DFT-r2SCAN gives H-decorated O vacancy near the interface of amorphous Al2O3 on amorphous InGaZn4O7 (at a depth of 0.4 Å in amorphous Al2O3 from interface 2) (remark: one site in one model; one charge is only metastable; the passivant doesn't stay bonded at the defect; includes a wider rearrangement of the stack; an unsure charge correction; the same calculation in HSE06 missed its lab check) a +3/+1 CTL referenced to the VBM of amorphous InGaZn4O7 of 2.18 eV.